Calculated properties

AgK2P [Cmcm, No. 63] by DFT (r2SCAN) → density 3.21 g cm⁻³, decomposition energy (negative if stable) -42 meV/atom, cohesive energy 2.44 eV/atom
Na2FeNbO6 [P21/c] by DFT (PBE) → net magnetization 0.00 μ_B/atom
Th2AcP2 [I4/mmm, No. 139] by DFT (r2SCAN) → density 8.19 g cm⁻³, cohesive energy 5.75 eV/atom, DOS at the Fermi level 0.578 per eV per atom
cubic perovskite ZnAgF3 by DFT (r2SCAN) → enthalpy of formation -2.00 eV/atom
AuRbI3 [C2/m, No. 12] by DFT (PBE) → enthalpy of formation -0.69 eV/atom
Ca2CrMoO6 [P21/c] by r2SCAN+U → enthalpy of formation -2.73 eV/atom
TlPdBr3 [Cmcm] by r2SCAN+rVV10 → net magnetization 0.00 μ_B/atom
Be4NiB [R3m, No. 160] by DFT (r2SCAN) → bulk modulus 178 GPa
MoSm2SiO8 [I-4, No. 82] by DFT (r2SCAN) → volume per atom 12.3 Å³ per atom
Cu2PO5H [Pnnm, No. 58] by DFT (r2SCAN) → net magnetization 0.00 μ_B/atom
AlCo2B2 [Cmmm, No. 65] by DFT (r2SCAN) → bulk modulus 234 GPa
Ca2CrCl6 [C2] by r2SCAN+U → enthalpy of formation -2.24 eV/atom